With M06-SX, we obtain for a neutral Ga vacancy defect (v_Ga) (site 1 of 2) in Ga4GeSiO10 [P-1] (32-atom simulation cell) (remark: doubtful: the cell, or its vacuum, may be too small for this result) a computed largest Eg near the Fermi energy of 1.965 eV and a computed energy of the lowest unoccupied state relative to the highest occupied state of 1.965 eV.

With HSE06 hybrid DFT, we obtain for a Te-on-As substitution (Te_As) in chalcopyrite ZnSiAs2 [I-42d] (dopant: Te, 5%) a computed largest Eg near the Fermi energy of 1.773 eV and a computed energy of the lowest unoccupied state relative to the highest occupied state of 0.000 eV. In the lab, undoped ZnSiAs2 (chalcopyrite, I-42d) shows a band gap of 1.7 eV (300 K, direct).

Calculations on a neutral Hg self-interstitial (Hg_i) in MgCd2HgS4 [Pm] (32-atom simulation cell) with HSE06 hybrid DFT yield a computed largest Eg near the Fermi energy of 1.715 eV and a computed energy of the lowest unoccupied state relative to the highest occupied state of 1.715 eV.

Calculations on a Ge-on-Sb substitution (Ge_Sb) in a sheet of BiSbSeTe2 (1-in-7 replacement) with HSE12s yield a computed largest Eg near the Fermi energy of 0.879 eV and a largest on-site spin moment of 0.147 μ_B.

With DFT (PBEsol), we obtain for a neutral Li-on-Ti antisite defect (Li_Ti) in LiTiNO [Pmmn] (32-atom simulation cell) a computed largest Eg near the Fermi energy of 1.194 eV and a computed energy of the lowest unoccupied state relative to the highest occupied state of 0.000 eV.

With HSE06 hybrid DFT, we obtain for a neutral Ge self-interstitial (Ge_i) in Ge3Si2 [C2/c] (50-atom simulation cell) a computed largest Eg near the Fermi energy of 0.806 eV and a computed energy of the lowest unoccupied state relative to the highest occupied state of 0.000 eV. In experiments on Si0.4Ge0.6 (alloy, amorphous), the optical gap is 1.41 eV (film, hydrogenated alloy).

Calculations on a Si-on-P substitution (Si_P) in B5N3PAs [Imm2] (1-in-5 replacement) with r2SCAN meta-GGA yield a computed largest Eg near the Fermi energy of 0.436 eV and a computed energy of the lowest unoccupied state relative to the highest occupied state of 0.000 eV.

Calculations on wolframite-type ZnWO4 with LDA+U yield a computed largest Eg near the Fermi energy of 2.890 eV and a computed energy of the lowest unoccupied state relative to the highest occupied state of 2.890 eV.

With N12-SX, we obtain for Tl substituting for Ga in chalcopyrite CuGaSe2 [I-42d] (6.25% Tl) a computed largest Eg near the Fermi energy of 1.191 eV and a computed energy of the lowest unoccupied state relative to the highest occupied state of 1.191 eV. Measurements on undoped CuGaSe2 (chalcopyrite, I-42d) find a band gap of 1.7 eV.

Calculations on a Si-on-B substitution (Si_B) in Ba2MgB2O6 [R-3m] (dopant: Si, 12.5%) with HSE06@PBE (remark: doubtful) yield a computed largest Eg near the Fermi energy of 2.306 eV.

With HSE06 hybrid DFT, we obtain for a neutral Ga vacancy defect (v_Ga) (site 5 of 6) in Ga6AlP4As3 [Imm2] (28-atom simulation cell) a computed largest Eg near the Fermi energy of 1.504 eV and a computed energy of the lowest unoccupied state relative to the highest occupied state of 0.000 eV.

With HSE06 hybrid DFT, we obtain for a neutral Sn-on-Ca antisite defect (Sn_Ca) (8-fold site) in Ca2SnS4 [Ama2] (28-atom simulation cell) a computed largest Eg near the Fermi energy of 3.042 eV and a computed energy of the lowest unoccupied state relative to the highest occupied state of 3.042 eV. When undoped Ca2SnS4 (orthorhombic) is measured, the band gap is 2.32 eV.

Calculations on Li7TaO6 [R3] with SOGGA11-X yield a computed largest Eg near the Fermi energy of 8.286 eV and a computed energy of the lowest unoccupied state relative to the highest occupied state of 8.286 eV.

With HSE06 hybrid DFT, we obtain for a Li-on-Pb substitution (Li_Pb) in alpha-PbO2 [Pbcn] (1-in-8 replacement) a computed largest Eg near the Fermi energy of 0.672 eV, a computed energy of the lowest unoccupied state relative to the highest occupied state of 0.672 eV, a total spin moment ms of the cell of 3 μ_B and a largest on-site spin moment of 0.870 μ_B. In experiments on undoped PbO2 (β, P42/mnm), the optical gap is 1.7 eV.

With HISS+SOC, we obtain for a neutral As-on-Sb antisite defect (As_Sb) (site 3 of 3) in Ga3AsSb2 [Pmm2] (24-atom simulation cell) a computed largest Eg near the Fermi energy of 0.533 eV and a computed energy of the lowest unoccupied state relative to the highest occupied state of 0.533 eV.

Calculations on In3Ga2P4As [Cm] with HSE06 hybrid DFT yield a computed largest Eg near the Fermi energy of 1.442 eV and a computed energy of the lowest unoccupied state relative to the highest occupied state of 1.442 eV.

With HSE06 hybrid DFT, we obtain for a neutral In-on-Al antisite (next to 4 As) in In5Al2As6Sb [Cm] (28-atom cell) a computed largest Eg near the Fermi energy of 0.538 eV and a computed energy of the lowest unoccupied state relative to the highest occupied state of 0.538 eV.

With HSE06 hybrid DFT, we obtain for a neutral Hg self-interstitial (Hg_i) in Mg2HgZn2Te5 [Imm2] (30-atom simulation cell) a computed largest Eg near the Fermi energy of 1.425 eV and a computed energy of the lowest unoccupied state relative to the highest occupied state of 1.425 eV.

Calculations on a Se-on-O substitution (Se_O) (next to 2 Sn) in Ruddlesden-Popper Ba2SnO4 [I4/mmm] (1-in-20 replacement) with GW (G₀W₀@r²SCAN) yield a computed largest Eg near the Fermi energy of 4.087 eV and a computed energy of the lowest unoccupied state relative to the highest occupied state of 4.087 eV.

Calculations on a neutral H interstitial (H_i) in Rb2Pt3S4 [Fmmm] (36-atom simulation cell) with RS-DDH (remark: doubtful) yield a computed largest Eg near the Fermi energy of 1.388 eV.

With HSE06 hybrid DFT, we obtain for a neutral Sc-on-Li antisite defect (Sc_Li) in LiSc2NbN4 [Fmm2] (32-atom simulation cell) a computed largest Eg near the Fermi energy of 0.550 eV and a computed energy of the lowest unoccupied state relative to the highest occupied state of 0.000 eV.

Calculations on a neutral O vacancy defect (v_O) (site 3 of 6) in Hf3ZrO8 [Pmm2] (24-atom simulation cell) with r2SCAN meta-GGA yield a computed largest Eg near the Fermi energy of 2.663 eV and a computed energy of the lowest unoccupied state relative to the highest occupied state of 1.507 eV.

Calculations on a S-on-N substitution (S_N) in ZnHfN2 [I-42d] (1-in-16 replacement) with DFT-LDA yield a computed largest Eg near the Fermi energy of 1.849 eV and a computed energy of the lowest unoccupied state relative to the highest occupied state of 0.000 eV.

With vdW-DF-C09, we obtain for a H-on-O substitution (H_O) in lithium niobate-type MgTiO3 (1-in-24 replacement) a computed largest Eg near the Fermi energy of 3.216 eV and a computed energy of the lowest unoccupied state relative to the highest occupied state of 0.024 eV. In experiments on undoped MgTiO3 (R-3), the band gap is 3.7 eV (298 K).